Relaxed structures from a DFT study of Ge on Y's site next to a vacancy of O in Y2O3 (Ia-3); on the Y site with 6 O at a mean 2.28 Å

They can include metastable forms, forms that only their symmetry keeps from distorting, and reference structures, such as a clean host or a free molecule. Many lattices were held, and may come from another functional. Learned potentials proposed many of the starting structures, and made any amorphous part.

A supercell with the defect (1 Ge, 95 O and 63 Y atoms, charge -2, net moment 1 μB), relaxed in HSE06:
159
Lattice="0 -10.6089 -10.6089 -10.6089 10.6089 0 10.6089 0 -10.6089" pbc="T T T"
O 6.768 -6.675 -20.162
O 9.497 -9.113 -19.801
O 1.37 -1.053 -19.689
Y 7.602 -5.303 -18.558
Y -2.321 0.007 -18.557
Y 5.288 -2.639 -18.244
Y -0.012 2.658 -18.229
O 9.215 -6.351 -17.396
O 3.919 -4.255 -17.413
O 1.383 1.054 -17.415
O 6.344 -6.796 -17.287
O 1.035 -3.819 -17.291
O -1.012 -1.475 -17.295
O 6.766 -3.916 -16.971
O 3.797 -1.374 -17
O -1.485 1.38 -16.931
Y 7.949 -7.623 -15.901
Y 0.017 -5.336 -15.886
Y 5.294 -5.314 -15.912
Y 2.65 -3.001 -15.925
Y -2.595 -2.332 -15.945
Y 0.013 0.007 -15.916
Y 2.646 2.304 -15.92
O 3.816 -6.695 -14.857
O -1.457 -3.926 -14.865
O 9.1 -3.926 -14.887
O 1.514 -1.378 -14.872
O -3.821 1.35 -14.844
O -4.102 -1.574 -14.551
O 4.259 -3.814 -14.543
O 6.302 -1.488 -14.547
O 1.051 1.491 -14.532
O -1.047 3.807 -14.53
O 3.951 -9.533 -14.362
O 6.678 -6.356 -14.428
O 1.399 -4.252 -14.43
O -1.332 -1.037 -14.419
O 3.92 1.038 -14.425
Y 5.314 -7.954 -13.568
Y 0.016 -2.655 -13.609
Y -2.282 -5.326 -13.255
Y 3.007 -5.309 -13.255
Y -2.98 -0.012 -13.26
Y 2.309 0.001 -13.26
Y 7.569 0.003 -13.259
Y -2.301 5.314 -13.271
Ge -7.065 -0.44 -13.239
Y -5.216 -2.723 -13.045
Y 0.037 -8.02 -12.883
Y 5.294 -2.652 -12.913
Y 0.012 2.656 -12.916
O 1.391 -6.299 -12.102
O -3.904 -4.294 -12.083
O 6.666 -4.263 -12.113
O 3.918 -1.039 -12.096
O -1.354 1.039 -12.104
O 1.396 4.259 -12.093
O 4.275 -6.776 -11.979
O -1.041 -3.803 -11.989
O 1.053 -1.487 -11.991
O -4.185 1.524 -11.969
O 6.307 1.5 -11.977
O 4.261 3.848 -11.979
O -1.095 6.744 -12.007
O 3.813 -3.915 -11.651
O -3.857 -1.385 -11.653
O 6.773 -1.385 -11.652
O 1.506 1.385 -11.654
O -1.467 3.918 -11.657
O -1.498 -6.681 -11.629
O 1.227 -9.025 -11.334
Y 2.629 -7.612 -10.6
Y -5.309 -5.28 -10.599
Y 0.005 -5.307 -10.604
Y 5.302 -5.299 -10.602
Y -2.651 -2.998 -10.609
Y -8.073 -2.314 -10.614
Y 2.648 -2.304 -10.598
Y 0.012 -0.003 -10.604
Y 5.293 0 -10.597
Y -5.27 0.072 -10.594
Y -2.614 2.32 -10.603
Y 7.95 2.306 -10.602
Y 2.651 3.01 -10.6
Y 0 5.322 -10.638
Y -2.644 7.609 -10.623
O 1.488 -3.91 -9.565
O -1.488 -1.374 -9.594
O -3.798 3.933 -9.572
O 1.509 6.683 -9.557
O -6.761 1.414 -9.533
O 3.8 1.385 -9.547
O -1.545 9.213 -9.516
O -6.356 -1.461 -9.322
O 1.039 -6.745 -9.191
O -4.265 -3.804 -9.23
O 4.264 -1.5 -9.236
O -1.02 1.487 -9.235
O 1.038 3.82 -9.232
O -4.241 6.79 -9.235
O -1.391 -4.248 -9.11
O 1.381 -1.046 -9.115
O 6.654 1.046 -9.105
O -3.913 1.07 -9.127
O -6.666 4.283 -9.095
O 3.917 4.268 -9.114
O -1.365 6.341 -9.13
Y -0.001 -2.646 -8.273
Y 5.286 2.637 -8.274
Y -5.297 2.672 -8.303
Y -0.014 7.967 -8.305
Y -7.617 0.019 -7.989
Y -2.304 -0.001 -7.957
Y -2.976 5.299 -7.964
Y 2.301 -5.287 -7.938
Y 3 -0.005 -7.928
Y 2.294 5.296 -7.945
Y 0.009 2.641 -7.598
Y -5.293 7.945 -7.614
O -3.961 -1.034 -6.819
O 1.379 1.045 -6.816
O -1.359 4.269 -6.787
O -6.664 6.345 -6.798
O -3.922 9.541 -6.777
O 1.045 -3.847 -6.7
O -1.125 -1.488 -6.722
O -6.35 1.505 -6.684
O -4.225 3.798 -6.695
O 4.267 1.449 -6.644
O 3.833 -1.405 -6.392
O -1.536 1.4 -6.396
O 1.513 3.921 -6.352
O -3.787 6.662 -6.362
O -9.123 3.918 -6.334
Y 0.012 -5.283 -5.3
Y -2.661 -2.296 -5.308
Y -5.317 0.006 -5.318
Y -2.635 3 -5.293
Y -5.302 5.27 -5.34
Y -0.016 0.034 -5.248
Y 2.602 2.273 -5.245
Y -7.931 7.664 -5.236
Y -5.347 10.503 -5.231
O 1.167 -1.594 -4.614
O -3.837 1.388 -4.265
O -6.797 3.898 -4.261
O 0.878 1.684 -4.068
O -1.08 3.851 -3.908
O -6.273 6.679 -3.939
O -1.46 -1.025 -3.803
O -3.93 4.256 -3.81
O -9.207 6.315 -3.79
Y 0.023 -2.589 -3.03
Y -5.31 2.659 -3.001
Y -7.591 5.314 -2.664
O -1.449 1.03 -1.491
O -9.752 8.901 -1.207
O -6.773 6.807 -1.091
Y -0.008 -0.014 -0.05
